Calculated properties

- CaZn2As2 (P4/nmm): DFT (PBEsol) (remark: doubtful) density of states within about 0.2 eV of the Fermi level 0.259 states/eV per atom
- Bi-IV (Cmce), +4.5% uniaxial strain along [001], other dimensions held: r2SCAN meta-GGA (remark: doubtful) density of states within about 0.2 eV of the Fermi level 0.577 states/eV per atom
- B20 RhSn: HSE06 hybrid DFT density of states within about 0.2 eV of the Fermi level 0.177 states/eV per atom
- GeIr (P213): SCAN density of states within about 0.2 eV of the Fermi level 0.155 states/eV per atom